DFT results

Q: What does PBEsol give for a (11-20) slab of Ag1 O3 Ta1 (space group R-3c) (8.2 Å thick layer)?
A: The mean nearest-neighbour (NN) spacing is 2.001 Å, the distance between the top and bottom atomic planes of the slab is 7.501 Å and the smallest interatomic separation is 1.855 Å.

Task: estimate the PBEsol result for the (001) surface of HfZrN2 (space group I41/amd) (4.5 Å film).
Answer: mean nearest-neighbour (NN) spacing 2.196 Å, distance between the top and bottom atomic planes of the slab 2.345 Å and smallest interatomic separation 2.160 Å